Computed values

When an isolated Al solute atom in orthorhombic B3V2 in #63 is calculated with DFT (r2SCAN) (remark: it replaces V), the solution energy referenced to the solute chemical potential at saturation is 0.52 eV and the solute relaxation volume is 0.9 Å³ per solute atom.
When a P-for-Si substitution (P_Si) in gamma-silicon nitride in #227 (under growth conditions most conducive to the defect, on the 8a site at (0.12, 0.12, 0.12)) is calculated with r2SCAN with HSE06 band edges, the E_form (EF at midgap) is 0.71 eV.
When Ca on Si's site in 3C-SiC in F-43m is calculated with r2SCAN with HSE06 band edges, the N_unpaired (q = +1) is 3, the N_unpaired (q = 0) is 2, the N_unpaired (q = -1) is 1 and the N_unpaired (q = -2) is 0.00.
When a (10-10) slab of hexagonal magnesium imide in #175 (H termination above MgN) is calculated with DFT (r2SCAN), the outward displacement of the outermost H atoms relative to the slab centre is 0.34 Å.
We ran r2SCAN with HSE06 band edges on interstitial Cr (Cr_i) in wurtzite gallium(III) nitride in #186 (remark: further charges may be stable) and found that its N_unpaired (q = +3) is 3, its N_unpaired (q = +2) is 4 and its N_unpaired (q = +1) is 5.
We ran hybrid DFT (HSE06) on the Na-H pair (Na_Sn–H_i) in α-stannous oxide in #129 and found that its E_bind for Na_Sn⁻¹ + H_i⁺¹ -> (Na_Sn–H_i)⁰ (isolated defects minus complex) is 0.57 eV.
When a (110) slab of orthorhombic AlPd3Ti in #63 (Pd termination above Al) is calculated with DFT (r2SCAN), the outward displacement of the outermost Pd atoms relative to the slab centre is -0.17 Å.
When a Be-for-Al substitution (Be_Al) in olivine-type magnesium thioaluminate (direct coordinates 0.41 0.25 0.91, Wyckoff symbol 4c) is calculated with r2SCAN with HSE06 band edges, the N_unpaired (q = +1) is 0.00, the N_unpaired (q = 0) is 1 and the N_unpaired (q = -1) is 0.00.
When interstitial Tb (Tb_i) in orthorhombic BaS4Tb2 in #62 (at the defect's most favorable μ limit) is calculated with r2SCAN+rVV10 with HSE06 band edges (remark: further charges may be stable), the E_form (EF at midgap) is 0.47 eV.
When the (10-14) surface of InCrF6 in R-3 (ending in F over F and InCrF2, from the bulk band edges) is calculated with hybrid DFT (HSE06), the E_vac − E_VBM is 10.25 eV.
When rhombohedral Cr3Te8Ti in #166 is calculated with r2SCAN+rVV10, the net magnetisation M of the isolated layer is 7.66 μB per formula unit, the layer thickness d (between outermost atomic centres) is 3.42 Å, the relaxation strain of the exfoliated layer is -1.9 %, the interlayer d-spacing of the bulk is 6.64 Å and the shortest distance between atoms in adjacent layers is 3.95 Å.
We ran hybrid DFT (HSE06) on a (10-1) slab of monoclinic FInS4Sb2 in #12 (S termination above SbF, from the bulk band edges) and found that its E_vac − E_CBM is 4.12 eV.